| compound | case | theory | remark | equilibrium coverage (200 °C, under 10 Pa of N2) [per nm²] | equilibrium coverage (300 °C, under 10 Pa of N2) [per nm²] | equilibrium coverage (400 °C, under 10 Pa of N2) [per nm²] |
|---|---|---|---|---|---|---|
| atomic N adlayer on the Mo/Si-terminated (110) surface of tetragonal MoSi2 | surface cell area 1.25 nm² | harmonic free energies on r2SCAN+rVV10//rev-vdW-DF2 | not checked against measurements; rough, and ignores reactions; a lower bound, as no denser layer was counted | 2.4 | 2.4 | 2.4 |